{"compound": "amorphous SiO2 bearing 4.1 OH groups per square nanometer", "system": "O atom (in a molecule with no bond to the surface; bonded to C; accepting 2 H bonds from O) of intact adsorbed MeCHO, surface coverage 0.69 nm⁻²", "method": "r²SCAN ΔSCF on r²SCAN+rVV10 geometries", "remark": "its lab check passed, but had no case like this; one small patch, and a learned potential made the glass; the surface is metastable, as it has a lower form; at best metastable, as a reacted form is lower", "initial-state term of ΔE_B(O 1s) relative to the substrate line [eV]": 0.79}